First-principles data

crystal, system, functional, remark, result
"Ru(0001), with a quarter layer of O in hcp hollows (2×2)", "surface Ru atom (bonded to O and 9 Ru, and to I of the adsorbate; 1.1 Å below the adsorbate-free surface's top heavy atom; one of 4 alike) beside reacted SiI4 (split into ISi (on O and Ru) and 3 × I (on Ru)), coverage 0.99 per nm²", r2SCAN on r2SCAN+rVV10 geometries, other products may be lower, ground-state QTAIM charge of Ru 0.25 e; atoms-in-molecules (AIM) charge on Ru with the core vacancy present and its charge counted -0.06 e; full span of initial-state Ru 3d5/2 XPS shifts within the set of like atoms (highest − lowest) 0.11 eV
clean RuAl(110) slab, "surface Ru atom (bonded to 6 Al and 4 Ru, and to O and C of the adsorbate; 0.1 Å above the adsorbate-free surface's top heavy atom; one of 4 alike) beside intact adsorbed Cr(CO)6, coverage 1.00 per nm²", r2SCAN on r2SCAN+rVV10 geometries, "at best metastable, as a reacted form is lower", ground-state QTAIM charge of Ru -1.41 e; atoms-in-molecules (AIM) charge on Ru with the core vacancy present and its charge counted -1.30 e